Computed values

PET-OMat-S (machine-learned potential) gives AuCuInGaTe2Se2 (P1) a transverse speed of sound in a polycrystal of 1.694 km/s and an elastic Debye temperature of 185.8 K.